DFT results

Al self-diffusion along the coincidence interface of Al(111) with N-terminated TiN(111) (matched at 13:12 surface cells, rotated by 16.1°, TiN strained by -1.7% and -1.7%) was studied in RPBE (remark: the same calculation in r2SCAN missed its lab check; an idealized interface; may depend on the cell's width; the interface's composition is only metastable; the clean interface may be only metastable), where its migration barrier of the Al vacancy (along [-101]) equals 1.21 eV and its migration barrier of the Al vacancy (along [1-21]) equals 1.21 eV.
Within r²SCAN, Al self-diffusion in bulk fcc Al (remark: this method missed its lab check) is found to have a migration barrier of the Al vacancy of 0.77 eV and a migration barrier of the Al self-interstitial of 0.14 eV.